Computed values

LAK ΔSCF on r2SCAN geometries gives a Zn atom (neighbours O at 1.92, 1.93 and 2.01 Å; H at 1.66 Å; nearest metal Zn at 2.93 Å; 1.66 Å from the defect) at interstitial H (charge -1; as H on metal; nearest metals Zn at 1.7 Å, Zn at 1.7 Å, Ga at 2.8 Å, Zn at 3.4 Å and Ga at 3.5 Å) in amorphous form of InGaZnO4 (remark: not checked against measurements; a learned potential made the glass; usually not the lowest form at this charge; includes a lasting rearrangement of the glass; without the cell's charged background, about 0.2 eV higher per unit of positive charge) a core-level Zn 2p binding-energy shift (relative to its element's mean in the defect-free film) of -0.31 eV.